First-principles data

| crystal | space group | case | method | result |
|---|---|---|---|---|
| monoclinic Os2Ca2Ge2C | C2/m | +2.4% shear deformation between [010] and [001] | r²SCAN | average nearest-neighbor distance 2.267 Å; minimum first-shell distance around Os 1.867 Å; longest center-to-vertex distance in the Os coordination polyhedron 1.867 Å |
| hexagonal Ni2Ge | P63/mmc | ε_biax = +2% in the (0001) plane, all other strains zero | r²SCAN | average nearest-neighbor distance 2.401 Å; minimum first-shell distance around Ge 2.344 Å; longest center-to-vertex distance in the Ge coordination polyhedron 2.660 Å |
| RuRh | Pmmn | on the lattice of RuPt | GGA-PBEsol | average nearest-neighbor distance 2.682 Å; mean distance d_avg of the 12 nearest atoms from the Rh site 2.724 Å |
| SrNiBr6 | R-3m | on the lattice of RaNiBr6 | r²SCAN | average nearest-neighbor distance 2.532 Å; mean distance d_avg of the 14 nearest atoms from the Sr site 3.662 Å |
| Cu3Ag3Al2 | P-62m | on the lattice of Au3Ag3Al2 | r²SCAN | average nearest-neighbor distance 2.737 Å; mean distance d_avg of the 12 nearest atoms from the Cu site 2.852 Å |
| monoclinic FeV2NbTi2 | C2/m | ε_biax = -4.5% in the (100) plane, all other strains zero | r²SCAN | average nearest-neighbor distance 2.487 Å; minimum first-shell distance around Ti 2.719 Å; longest center-to-vertex distance in the Ti coordination polyhedron 3.052 Å |
| monoclinic ordered Ga0.25Al0.75P0.25As0.75 | Cm | lattice fixed to that of GaAl3PSb3 | r²SCAN | average nearest-neighbor distance 2.568 Å; mean distance d_avg of the 4 nearest atoms from the As site 2.610 Å |
| monoclinic HfS3 | P21/m | +3% strain along the [100] axis, no transverse cell relaxation | HSE06+D3 | average nearest-neighbor distance 2.310 Å; minimum first-shell distance around S 2.057 Å; longest center-to-vertex distance in the S coordination polyhedron 2.756 Å |
| trigonal Cd2BeTe3 | P3m1 | ε_biax = +2.4% in the (0001) plane, all other strains zero | r²SCAN | average nearest-neighbor distance 2.678 Å; minimum first-shell distance around Cd 2.825 Å; longest center-to-vertex distance in the Cd coordination polyhedron 2.848 Å |
| trigonal PbGe2 | P-3m1 | lattice fixed to that of SnGe2 | r²SCAN | average nearest-neighbor distance 2.485 Å; mean distance d_avg of the 4 nearest atoms from the Pb site 2.699 Å |
| tetragonal Sr2OPo | P4/nmm | +1.5% shear deformation between [001] and [110] | r²SCAN | average nearest-neighbor distance 2.671 Å; minimum first-shell distance around Po 3.422 Å; longest center-to-vertex distance in the Po coordination polyhedron 4.088 Å |
| trigonal TiWNbO9 | P3m1 | lattice fixed to that of NbWIrO9 | r²SCAN | average nearest-neighbor distance 1.869 Å; mean distance d_avg of the 6 nearest atoms from the Ti site 1.898 Å |
| rhombohedral AuK2Cs3Sb2 | R-3m | ε_biax = +2.4% in the (0001) plane, all other strains zero | r²SCAN | average nearest-neighbor distance 3.343 Å; minimum first-shell distance around K 3.603 Å; longest center-to-vertex distance in the K coordination polyhedron 3.946 Å |
| MgLu3Y2 | P4/mmm | on the lattice of MgLa3Y2 | GGA-PBEsol | average nearest-neighbor distance 3.493 Å; mean distance d_avg of the 12 nearest atoms from the Lu site 3.565 Å |
| rhombohedral SnLiF3 | R3m | lattice fixed to that of LiGeF3 | r²SCAN | average nearest-neighbor distance 1.957 Å |
| Hf2SnPtSe8 | P2/m | +2.4% uniaxial strain along [100], other dimensions held | r2SCAN+D3(BJ) | average nearest-neighbor distance 2.628 Å; minimum first-shell distance around Se 2.545 Å; longest center-to-vertex distance in the Se coordination polyhedron 2.739 Å |
| osbornite (TiN) | - | ε_biax = +2.4% in the (111) plane, all other strains zero | r²SCAN | average nearest-neighbor distance 2.150 Å; minimum first-shell distance around Ti 2.150 Å; longest center-to-vertex distance in the Ti coordination polyhedron 2.150 Å |
| cubic PdLiP | F-43m | lattice fixed to that of CuPdP | r²SCAN | average nearest-neighbor distance 2.417 Å; mean distance d_avg of the 4 nearest atoms from the Li site 2.417 Å |
| zinc-blende AlSb | - | +2% strain along the [110] axis, no transverse cell relaxation | r²SCAN | average nearest-neighbor distance 2.688 Å; minimum first-shell distance around Al 2.688 Å; longest center-to-vertex distance in the Al coordination polyhedron 2.704 Å |
| monoclinic YHgOSe | C2 | lattice fixed to that of HgBiOSe | GGA-PBEsol | average nearest-neighbor distance 2.372 Å; mean distance d_avg of the 4 nearest atoms from the Y site 2.238 Å |
| cubic AlPtAuMg | F-43m | lattice fixed to that of MgRhPtAl | r²SCAN | average nearest-neighbor distance 2.641 Å; mean distance d_avg of the 8 nearest atoms from the Au site 2.641 Å |
| cubic ordered InAs0.25P0.75 | Pm-3m | +2% strain along the [110] axis, no transverse cell relaxation | r²SCAN | average nearest-neighbor distance 2.773 Å; minimum first-shell distance around In 2.773 Å; longest center-to-vertex distance in the In coordination polyhedron 2.801 Å |
| tetragonal FeLiBr4 | I-4 | lattice fixed to that of LiFeCl4 | r²SCAN | average nearest-neighbor distance 2.358 Å; mean distance d_avg of the 2 nearest atoms from the Br site 2.399 Å |
| orthorhombic Hf3CN2 | Immm | lattice fixed to that of Hf3BN2 | r²SCAN | average nearest-neighbor distance 2.294 Å; mean distance d_avg of the 6 nearest atoms from the C site 2.292 Å |